Computed values

* HCOOH(ad) → COOH(ad) + H(ad) on Cp/Mo(110) (Cp precoverage 2.3 × 10¹⁴ cm⁻²), 1.75 nm² cell: RPBE//rev-vdW-DF2 (remark: not checked against measurements) reaction energy for separately adsorbed reactants and products -0.68 eV
* reaction tmm* + O* → CH2C(CH)CH2* + OH* on Ru(10-11), tmm: trimethylenemethane: optB88-vdW//rev-vdW-DF2 (remark: not checked against measurements) reaction energy for separately adsorbed reactants and products 0.51 eV